Computed values

Crystal	Space group	Functional	Remark	SrAuP–SrAuAs mixing energy (Cmc21 endmembers as reference) [meV per atom]
Sr4Au4As3P	No. 44	HSE	doubtful: it includes the strain energy of another functional's geometry	1.117
Sr2Au2AsP	No. 38	HSE	doubtful: it includes the strain energy of another functional's geometry	1.593